{"formula": "BiMgRbCl6", "sg": "P312, #149", "case": "neutral H_{i}, periodic cell with 27 atoms", "xc": "r²SCAN", "net spin magnetic moment per cell [Bohr magnetons]": 1, "maximum atom-resolved spin moment [Bohr magnetons]": 0.436}
{"formula": "montroydite (mercury(II) oxide)", "case": "Co_{Hg}, 1-in-16 replacement", "xc": "r²SCAN", "net spin magnetic moment per cell [Bohr magnetons]": 3, "maximum atom-resolved spin moment [Bohr magnetons]": 2.474}